crystal; system; functional; sphere-integrated magnetic moment on the W after 14.88 fs [μB]; sphere-integrated magnetic moment on the W after 28.01 fs [μB]; sphere-integrated magnetic moment on the W after 45.08 fs [μB]; sphere-integrated magnetic moment on the W after 63.06 fs [μB]; sphere-integrated magnetic moment on the W after 81.06 fs [μB]; sphere-integrated magnetic moment on the W after 105.05 fs [μB]
(110) surface of tungsten, initially bare, with 7.1 oxygen atoms added per square nanometer; recoil ejection of W from the surface, W kicked along the outward surface normal with 14.09 eV, bonded by 10 W-W and 2 W-O bonds, 1.15 Å beneath the topmost atom, 0.85 nm² supercell, T = 0 K, single trajectory; r2SCAN molecular dynamics; 0.00; 0.67; 2.12; 2.37; 2.66; 3.65